Simulation summary

Q: What does r²SCAN, from the optical spectrum give for CaLaPt₂P₂ [P3̄m1, No. 164]?
A: The intraband plasma energy ħω_p is 3.94 eV.

Q: What does r²SCAN, from the optical spectrum give for W₃B₂ [P4/mbm, No. 127]?
A: The intraband plasma energy ħω_p is 6.06 eV.